DFT results

Compound	System	Theory	Remark	Result
amorphous InGaZnO4 (cooled at 270 K/ps)	96 O atoms, defect-free, quenched sample 2	r²SCAN with semicore states	such values missed their lab check; a learned potential made the glass	mean size of the quadrupole coupling C_Q of ¹⁷O (over all) 4.04 MHz; mean size of the quadrupole coupling C_Q of ¹⁷O (over the 57 bonded to 3 metals) 4.77 MHz; mean size of the quadrupole coupling C_Q of ¹⁷O (over the 39 bonded to 4 metals) 2.97 MHz
amorphous multicomponent oxide with In, Ga and Zn cations in a mole ratio of 1:2:1	99 O atoms, defect-free, quenched sample 2	LAK on r²SCAN geometries	such values missed their lab check; a learned potential made the glass	mean size of the quadrupole coupling C_Q of ¹⁷O (over all) 3.94 MHz; mean size of the quadrupole coupling C_Q of ¹⁷O (over the 64 bonded to 3 metals) 4.55 MHz; mean size of the quadrupole coupling C_Q of ¹⁷O (over the 35 bonded to 4 metals) 2.81 MHz